Simulation summary

decomposition of surface-bound cyclo[C(C(C)(CH₂))CHCHCCHCH] to adsorbed cyclo[C(C(C)(CH))CHCHCCHCH] and adsorbed H over Ru(101̄1)
functional: r2SCAN+rVV10//rev-vdW-DF2
remark: the same calculation in rev-vdW-DF2 missed its lab check
activation barrier from the adsorbed reactant: 0.79 eV

the reaction Al(N(CH3)2)(Me-amd)* → Al(Me-amd)* + N(CH3)2* on Al-terminated RuAl(100), Me-amd: N,N'-dimethylacetamidinate
functional: rev-vdW-DF2
remark: this method missed its lab check
activation barrier from the adsorbed reactant: 0.89 eV

H atom transfer from adsorbed SiH₂CH₃ to the Si-terminated Mo₃Si(110) surface, leaving SiHCH₃*
functional: RPBE//rev-vdW-DF2
remark: the top lies below the separated reactants or products
activation barrier from the adsorbed reactant: 0.09 eV

the reaction PCH3* → CH3* + P* on Al-terminated θ-CuAl2(001)
functional: rev-vdW-DF2
remark: this method missed its lab check
activation barrier from the adsorbed reactant: 1.14 eV

elementary step CCCHCHCHCHCHO* + * → CHCHCHCHCHCC* + O* on Cu(111)
functional: optB88-vdW//rev-vdW-DF2
remark: the same calculation in rev-vdW-DF2 missed its lab check
activation barrier from the adsorbed reactant: 1.66 eV

the reaction Si(CH3)(OC(CH3)(CHC(CH3)(O)))* → SiOC(CH3)(CHC(CH3)(O))* + CH3* on Mo(110)
functional: optB88-vdW//rev-vdW-DF2
remark: the same calculation in rev-vdW-DF2 missed its lab check
activation barrier from the adsorbed reactant: 1.23 eV

elementary step Ni(NO)* + * → Ni* + NO* on NiSi(111) (Ni/Si termination)
functional: r2SCAN+rVV10//rev-vdW-DF2
remark: the same calculation in rev-vdW-DF2 missed its lab check; the surface itself rearranges
activation barrier from the adsorbed reactant: 0.40 eV

CH₃CCH₂* dissociation to CH₂CCH₂* + H* over ε-TaN(101̄1) with N termination
functional: rev-vdW-DF2
remark: this method missed its lab check
activation barrier from the adsorbed reactant: 0.38 eV

decomposition of adsorbed CCCHCO to adsorbed CHCC and adsorbed CO on the Co(0001) surface
functional: optB88-vdW//rev-vdW-DF2
remark: the same calculation in rev-vdW-DF2 missed its lab check
activation barrier from the adsorbed reactant: 0.53 eV

elementary step W(CH₃)Br* + * → W(CH₃)* + Br* on W(110)
functional: rev-vdW-DF2
remark: this method missed its lab check
activation barrier from the adsorbed reactant: 0.47 eV

decomposition of adsorbed cyclo[CH(O)CHCH₂CH₂CHCH] to adsorbed 1,3-cyclohexadiene and adsorbed O on Rh(211), chd: 1,3-cyclohexadiene
functional: RPBE//rev-vdW-DF2
activation barrier from the adsorbed reactant: 0.51 eV

the reaction W(cyclo[CCHCHCHCHCH])(C6H6)* → W(C6H6)* + cyclo[CCHCHCHCHCH]* on Si-terminated tetragonal WSi2(112)
functional: RPBE//rev-vdW-DF2
activation barrier from the adsorbed reactant: 0.05 eV

SiCl₂CH₂CHCH₂* → CH₂CHCH₂* + SiCl₂* reaction on silicon-terminated IrSi(011) (axes b < a < c)
functional: rev-vdW-DF2
remark: this method missed its lab check
activation barrier from the adsorbed reactant: 0.75 eV

reaction SiHN(C(CH3)(NCH3))(CH3)* → Me-amd* + SiH* on Sc/Si-terminated ScSi(010) (axes c < a < b), Me-amd: N,N'-dimethylacetamidinate
functional: r2SCAN+rVV10//rev-vdW-DF2
remark: the same calculation in rev-vdW-DF2 missed its lab check; the program warned about an electronic state
activation barrier from the adsorbed reactant: 0.05 eV

SiF₂N(CH₃)₂(ads) → N(CH₃)₂(ads) + SiF₂(ads) on NiSi₂(111) with Si termination
functional: RPBE//rev-vdW-DF2
activation barrier from the adsorbed reactant: 0.59 eV

the reaction CH2CHCHC* → CHCHCHC* + H* on Si-terminated CoSi2(111)
functional: RPBE//rev-vdW-DF2
activation barrier from the adsorbed reactant: 0.64 eV

Ta(C₂H₄)I₄(ads) → TaI₄(ads) + C₂H₄(ads) on Al₃Ta(110) with Al termination
functional: optB88-vdW//rev-vdW-DF2
remark: the same calculation in rev-vdW-DF2 missed its lab check
activation barrier from the adsorbed reactant: 0.26 eV

decomposition of adsorbed NH to H and N adatoms on the Si-terminated (101̄1) face of hexagonal-phase MoSi₂
functional: rev-vdW-DF2
remark: this method missed its lab check
activation barrier from the adsorbed reactant: 1.39 eV

splitting of adsorbed CN into C and N adatoms on Al/Co-terminated CoAl(110)
functional: optB88-vdW//rev-vdW-DF2
remark: the same calculation in rev-vdW-DF2 missed its lab check
activation barrier from the adsorbed reactant: 1.95 eV

breakup of surface-bound Al(CH₃CH(CH₃)O)I2 into surface-bound Al(CH₃CH(CH₃)O)I and one I adatom on aluminum-terminated gamma-TiAl(110)
functional: rev-vdW-DF2
remark: this method missed its lab check; the top lies below the separated reactants or products
activation barrier from the adsorbed reactant: 0.10 eV
energy of the transition state relative to the gas-phase reactant: -2.73 eV

reaction Ir(EtCp)(cod)* → Ir(cod)* + (EtCp)* on Ir(111) precovered with 1.2 (EtCp) per nm², 1.61 nm² cell, cod: 1,5-cyclooctadiene
functional: optB88-vdW//rev-vdW-DF2
remark: the same calculation in rev-vdW-DF2 missed its lab check on clean surfaces' barriers; the barrier may be too high, as the path starts above the reactants' lowest state; the saddle is mainly another motion than the bond's breaking
activation barrier from the adsorbed reactant: 1.34 eV

elementary step *PF → *F + *P on the Co/Si-terminated (100) surface of CoSi
functional: rev-vdW-DF2
remark: this method missed its lab check
activation barrier from the adsorbed reactant: 0.22 eV

the reaction SiICH2CHCH2* → SiCH2CHCH2* + I* on Ni-terminated δ-Ni2Si(100) (axes b < a < c)
functional: RPBE//rev-vdW-DF2
activation barrier from the adsorbed reactant: 0.04 eV

the reaction Ru(CO)2* → Ru(CO)* + CO* on Ru/Si-terminated CsCl-type RuSi(110)
functional: optB88-vdW//rev-vdW-DF2
remark: the same calculation in rev-vdW-DF2 missed its lab check
activation barrier from the adsorbed reactant: 0.70 eV